First-principles data

[r2SCAN+rVV10] wurtzite AlN with 8.33% of the anions replaced by As, stress-free, Al48N44As4 cell: static dielectric constant perpendicular to c at fixed strain = 8.61, ε∥(0) for E ∥ c at fixed strain = 10.78